{"formula": "MoF3", "sg": "Pm-3m", "xc": "HSE06 with independent particles", "HSE06 Abbe number": 26.5, "electronic dielectric constant ε∞ (HSE06, IPA)": 2.35, "HSE06 absorption coefficient at 193 nm [per μm]": 0.31}
{"formula": "SrI2", "sg": "P42/mnm", "xc": "a calculation of effective masses (r2SCAN on HSE06's structure, without spin-orbit coupling)", "energy separation between the CBM and the opposite-spin conduction band edge [eV]": 0.00, "energy separation to the next conduction band at the CBM [eV]": 0.24, "minimum splitting between the top two valence bands near the VBM [eV]": 0.22, "hole effective mass in the lightest direction [m_e]": 1.58, "largest principal effective mass of holes [m_e]": 2.04, "energy separation between the VBM and the opposite-spin valence band edge [eV]": 0.00}